ωB97X-D3(BJ) run on gaseous InEt⁺, doublet, cation of: ethylindium finished: In–C interatomic distance (central atom to ligand) = 2.457 Å
PBE0-D3(BJ) run on gaseous InMe2(OSiH3) finished: In-C bond distance, center to ligand = 2.131 Å, In-O bond distance, center to ligand = 2.017 Å, intrinsic atomic orbital (IAO) charge of the central In atom = 1.13 e, atoms-in-molecules (AIM) charge of the central In atom = 1.41 e
ωB97X-D3(BJ) run on gaseous InMe(NMe2)2⁻, doublet, anion of: bis(dimethylamido)(methyl)indium finished: In–C interatomic distance (central atom to ligand) = 2.212 Å, In–N interatomic distance (central atom to ligand) = 2.136 Å, minimum C-In-N angle = 107 °, θ_max(C–In–N) = 108 °, N–In–N interatomic angle = 103 °
ωB97X-D3(BJ) run on gas-phase protolysis InCp + HCOOH → In(HCOO) + CpH finished: In–C interatomic distance for the bond that reacts in the first reactant = 2.59 Å, Mayer bond order (MBO) of the reactive In–C bond in the first reactant = 1.35, Hirshfeld charge of In in the first reactant = 0.23 e, R_H–O (reacting bond in reactant 2) = 0.97 Å, Mayer bond order of the second reactant's reacting hydrogen–oxygen bond = 0.95
ωB97X-D3(BJ) run on In(CH3)3 + SiCl4 → In(CH3)2Cl + SiCl3CH3 TS (ligand exchange, gas phase), along the singlet reaction coordinate finished: In-C distance (breaking bond) = 2.28 Å, Mayer bond order (MBO) of the In–C bond being broken = 0.62, Si-Cl distance (breaking bond) = 2.11 Å, Mayer bond order (MBO) of the Si–Cl bond being broken = 0.97, r_In–Cl (forming bond) = 2.64 Å, Mayer bond order (MBO) of the In–Cl bond being formed = 0.29
ωB97X-D3(BJ) run on gaseous InEt2(hmds), name: (bis(trimethylsilyl)amido)diethylindium (INCA-1) finished: In–C interatomic distance (central atom to ligand) = 2.144 Å, R_In–N = 2.083 Å, C–In–C interatomic angle = 135 °, C-In-N bond angle = 112 °
ωB97X-D3(BJ) run on gaseous InMe(OMe)2⁻, doublet, anion of: dimethoxo(methyl)indium finished: In–C interatomic distance (central atom to ligand) = 2.201 Å, In–O interatomic distance (central atom to ligand) = 2.089 Å, C-In-O bond angle = 106 °, O–In–O interatomic angle = 103 °
ωB97X-D3(BJ) run on gaseous In(CF3)⁻, doublet, anion of: (trifluoromethyl)indium finished: R_In–C = 2.398 Å